{"formula": "Sc6Ge2PS3", "sg": "C2/m", "xc": "r²SCAN", "formation energy per atom [eV per atom]": -1.68}